Simulation summary

DFT-LDA run on ordered CdAs0.5P1.5 (#5), neutral missing P atom (next to 2 P), 24-atom cell, chemical potentials of the pure elements (remark: doubtful: it includes the strain energy of another functional's geometry) finished: formation energy = 2.14 eV